DFT results

Within PET-OMAD-S (machine-learned potential), rhombohedral ordered InAs0.625Sb0.375 (space group #160) is found to have a formation enthalpy of -0.13 eV atom⁻¹.
hexagonal InPd (space group #194) (at the lattice parameters of AuIn) was studied in WC, where its average DOS within approximately ±0.2 eV of the Fermi level equals 0.373 states/eV per atom and its mean carrier speed at the Fermi energy equals 8.499 10⁵ m/s.
cubic Ga2Pd (space group #225) was studied in WC, where its average DOS within approximately ±0.2 eV of the Fermi level equals 0.381 states/eV per atom and its mean carrier speed at the Fermi energy equals 10.70 10⁵ m/s.
hexagonal LaTeF (space group #194) was studied in r²SCAN, where its average volume per atom equals 24.3 Å³/atom.
rhombohedral MgLiTeI (space group #160) was studied in PET-OMat-S+D3(BJ) (machine-learned potential), where its C11 equals 34.87 GPa, its C12 equals 23.78 GPa, its C13 equals 15.14 GPa, its C33 equals 30.81 GPa and its C44 equals -1.21 GPa.
Within r²SCAN+rVV10, tetragonal InZnTi2 (space group #123) is found to have a formation enthalpy of -0.25 eV atom⁻¹.
Within evGW0@PBEsol, tetragonal ordered Ge0.5Si0.5C (space group #115) (external pressure of 4 GPa) is found to have a calculated direct band gap of 2.688 eV.
tetragonal AlAgTe2 (space group #115) was studied in r²SCAN, where its electron effective mass equals 0.14 mₑ.
Within HSE06, cubic CoNb3 (space group #225) is found to have an average volume per atom of 15.7 Å³/atom.
tetragonal ordered Mg0.25Hg0.75Se (space group #121) was studied in PET-MAD-S 1.6+D3(BJ) (machine-learned potential), where its bulk modulus B equals 49 GPa.
Within r²SCAN, monoclinic ordered Sr0.2Ca0.8O (space group #12) (biaxial ε∥ = -0.8%, (001) plane) is found to have a strain energy Es of 1.388 meV atom⁻¹ and a mean in-plane stress (negative in compression) of -1.953 GPa.
hexagonal BeKAs (space group #187) was studied in PBEsol (remark: doubtful), where its static dielectric constant equals 9.8.
rhombohedral InCu2SbO6 (space group #146) was studied in r²SCAN, where its net magnetization equals 0.20 μ_B/atom.
Within r²SCAN, rhombohedral SbAlPAs (space group #160) is found to have an average volume per atom of 27.0 Å³/atom.
Within PET-MAD-S 1.6 (machine-learned potential), orthorhombic HfSi2C3 (space group #25) is found to have a bulk modulus B of 189 GPa.
trigonal HgCd2Zn3Te6 (space group #156) was studied in PBEsol, where its bulk modulus B equals 45 GPa.
hexagonal Rh3BaB2 (space group #191) was studied in SevenNet-0 (machine-learned potential), where its formation enthalpy equals -0.44 eV atom⁻¹.
In4Bi3SbS4 (space group P1) was studied in r²SCAN+D3(BJ), where its formation enthalpy equals -0.47 eV atom⁻¹.
Within SevenNet-0 (machine-learned potential), tetragonal PbSr3Se4 (space group #123) is found to have an average volume per atom of 31.0 Å³/atom.
Within HSE06, tetragonal Hg2GeSiAs4 (space group #121) is found to have an average volume per atom of 24.8 Å³/atom.
monoclinic Pb3Ca2O8 (space group #12) (external pressure of 15 GPa) was studied in r²SCAN, where its static dielectric constant equals 9.8.
tetragonal InCuPd2 (space group #123) was studied in r²SCAN+rVV10, where its average DOS within approximately ±0.2 eV of the Fermi level equals 0.213 states/eV per atom and its mean carrier speed at the Fermi energy equals 6.796 10⁵ m/s.
trigonal Cd3BeTe4 (space group #156) was studied in DD-RSH-CAM+SOC, where its calculated direct band gap equals 1.818 eV.
ZrMo2CN2 (space group I4mm) (on the lattice of ZrNb2CN2) was studied in HSE06, where its average DOS within approximately ±0.2 eV of the Fermi level equals 0.347 states/eV per atom.
Within PBEsol, InAlWO6 (space group P-31c) (+2% biaxial strain in the (0001) plane) is found to have a strain energy Es of 9.813 meV atom⁻¹ and a mean in-plane stress (negative in compression) of 7.041 GPa.
Within r²SCAN, Ba2ScLiO4 (space group P4/mmm) is found to have a static dielectric constant of 22.0.
Within PBEsol, tetragonal Co2CaSiSb (space group #107) (biaxial ε∥ = +2.4%, (001) plane) is found to have an average volume per atom of 17.0 Å³/atom.
cubic Lu2BaSe4 (space group #227) was studied in MACE-MPA-0 (machine-learned potential), where its formation enthalpy equals -1.81 eV atom⁻¹.
orthorhombic TaGa2AsO8 (space group #65) (biaxial ε∥ = -2.4%, (010) plane) was studied in r²SCAN, where its strain energy Es equals 24.83 meV atom⁻¹ and its mean in-plane stress (negative in compression) equals -17.05 GPa.
tetragonal AuRaSeF (space group #129) was studied in PBEsol, where its minimum optical phonon frequency ω_min at the Γ point (imaginary modes negative) equals -52.94 cm⁻¹.
trigonal Zn2NaRbP2 (space group #164) was studied in PBEsol, where its bulk modulus B equals 43 GPa.
tetragonal Cs2GeCl5Br (space group #107) was studied in HSE06, where its calculated E_gap equals 3.24 eV.